First-principles data

- ScAl2SbTe6 (Pm): HSE theoretical Eg^dir 1.22 eV
- NaCaBi (F-43m): HSE theoretical Eg^dir 1.54 eV, volumetric mass density 4.29 g/cc
- RbGeTaS5 (P-1): HSE theoretical Eg^dir 1.65 eV; vs measured: band gap = 1.92 eV (triclinic)
- CsFeO2 (I-42d): r2SCAN+rVV10 theoretical Eg^dir 2.89 eV